Calculated properties

crystal  system  theory  remark  G_rel of the product complex (25 °C, reference: infinitely separated reactants) [kJ/mol]
reaction of the HF2⁻ anion with In(OH)2(H2O)–NHIn(OH)2(H2O) (model compound for InN) that cleaves the In–N linkage in water  3 added explicit waters, c(etchant) = 1 mol/L, via initial addition of the new group to the metal  ωB97M-V/SMD//B3LYP-D4  this method missed its lab check; includes the metal's uptake of water; the metal may hold too few waters; forms with a further bridge, which can be much lower, were left out  -74.2